DFT results

Formula	Symmetry	System	Functional	Remark	Core-level S 2p binding-energy shift (relative to the perfect crystal) [eV]
2H-MoS2	P63/mmc	Re on Mo's site, 2H polytype, at the measured lattice, charge +1, atom: S with 1 Re at 2.38 Å and 2 Mo at 2.40 Å, 2.4 Å from the defect	PBEsol ΔSCF on r²SCAN geometries	such values missed their lab check, which had only other elements	0.68